Calculated properties

FeRhIrPt in Pmmm, 193Ir Mössbauer spectrum
functional: r2SCAN meta-GGA
quadrupole splitting (Ir): -0.95 mm/s
field gradient Vzz (Ir): -5.83 ×10²¹ V/m²
field gradient's asymmetry (Ir): 0.59

Mg5PtAu2 in Pbam, 197Au Mössbauer spectrum
functional: r2SCAN meta-GGA
quadrupole splitting (Au): 0.84 mm/s
field gradient Vzz (Au): 7.49 ×10²¹ V/m²
field gradient's asymmetry (Au): 0.61